First-principles data

sodium bismuthate in No. 161 (relaxed from the Cc phase) was studied in PBEsol, where its energy difference ΔE with respect to the R-3c phase equals -7.22 meV atom⁻¹.
yttrium scandate in No. 140 was studied in MACE-MPA-0 (machine-learned potential), where its energy difference ΔE with respect to the R-3c phase equals 101.9 meV atom⁻¹.
Within MACE-MPA-0 (machine-learned potential), lithium niobate in No. 12 is found to have an energy difference ΔE with respect to the R-3c phase of 12.47 meV atom⁻¹.
Within r2SCAN, alumina in No. 160 (remark: doubtful: it includes the strain energy of another functional's geometry) is found to have an energy difference ΔE with respect to the R-3c phase of 109.7 meV atom⁻¹.
Within PBE, LaGaO3 in I4/mcm (remark: doubtful: it includes the strain energy of another functional's geometry) is found to have an energy difference ΔE with respect to the R-3c phase of 8.17 meV atom⁻¹.
Within LDA, LaAlO3 in I4/mcm (remark: doubtful: it includes the strain energy of another functional's geometry) is found to have an energy difference ΔE with respect to the R-3c phase of -0.19 meV atom⁻¹.
β-gallium oxide in No. 12 was studied in SevenNet-l3i5 (machine-learned potential), where its energy difference ΔE with respect to the R-3c phase equals -30.44 meV atom⁻¹.
O₃TiY in No. 221 was studied in SevenNet-l3i5 (machine-learned potential), where its energy difference ΔE with respect to the R-3c phase equals 180.6 meV atom⁻¹.
LaCuO3 in Pm-3m (started as Pm-3m) was studied in r²SCAN+D4 (remark: doubtful: it includes the strain energy of another functional's geometry), where its energy difference ΔE with respect to the R-3c phase equals 16.34 meV atom⁻¹.
Within SevenNet-l3i5+D3(BJ) (machine-learned potential), indium oxide in No. 148 is found to have an energy difference ΔE with respect to the R-3c phase of 72.42 meV atom⁻¹.
Within PBEsol+D3(BJ)-ATM, yttrium orthoaluminate in No. 140 is found to have an energy difference ΔE with respect to the R-3c phase of 18.22 meV atom⁻¹.
OZr₃ in No. 155 was studied in SevenNet-0 (machine-learned potential), where its energy difference ΔE with respect to the R-3c phase equals -4.75 meV atom⁻¹.
lithium bismuthate in No. 12 was studied in PBEsol, where its energy difference ΔE with respect to the R-3c phase equals 25.02 meV atom⁻¹.
orthorhombic LaInO3 in Pnma was studied in SevenNet-0+D3(BJ) (machine-learned potential), where its energy difference ΔE with respect to the R-3c phase equals -46.16 meV atom⁻¹.
Within SevenNet-l3i5 (machine-learned potential), AgLaO₃ in No. 221 is found to have an energy difference ΔE with respect to the R-3c phase of 197.7 meV atom⁻¹.
cobalt trifluoride in No. 221 was studied in PBEsol (remark: doubtful: it includes the strain energy of another functional's geometry), where its energy difference ΔE with respect to the R-3c phase equals 22.15 meV atom⁻¹.